Calculated properties

Within r²SCAN ΔSCF on r²SCAN+rVV10 geometries, a surface Hf atom (bonded to 5 O and N, and to Br of the adsorbate; 1.2 Å below the adsorbate-free surface's top heavy atom) beside reacted HBr (split into Br (on Hf) and H (on O)) on aminated m-HfO$_2$(001) surface with bridging NH$_2$ and bridging OH coverages of 3.8 and 3.8 nm⁻², respectively (coverage 0.95 × 10¹⁴ cm⁻²) (remark: its lab check passed, but had no case like this; the surface is metastable, as it has a lower form; other products may be lower; less sure for a transition metal in a compound) is found to have a core-level Hf 4f7/2 binding-energy shift (relative to the substrate's own line) of -0.20 eV, an initial-state part of the Hf 4f7/2 shift (relative to the substrate's own line) of -0.28 eV and a final-state (screening) part of the Hf 4f7/2 shift (relative to the substrate's own line) of 0.08 eV.